Computed values

LAK on r²SCAN geometries run on gallium zinc oxide (amorphous, 1 Ga per 5 Zn), O atom (bonded to 4 Zn; 3.42 Å from the defect) at an O vacancy holding one H (charge -1; as H on metal; the missing O was bonded to 4 Zn; nearest metals Zn at 1.6 Å, Zn at 1.8 Å, Zn at 2.1 Å, Zn at 2.3 Å and Zn at 3.1 Å) (remark: such values missed their lab check; a learned potential made the glass; it may ionize in a larger cell; metals trap two of the electrons, and in HSE06 such forms are almost never as stable as charge +1) finished: quadrupole coupling C_Q of ¹⁷O = 2.33 MHz